r2SCAN meta-GGA run on monoclinic Ba3SrCaO5 [Cm, #8] (remark: doubtful: the cell and its end members may not have kept one structure) finished: mixing enthalpy with respect to I4/m Sr4CaO5 and I4/m Ba4CaO5 = 15.76 meV/atom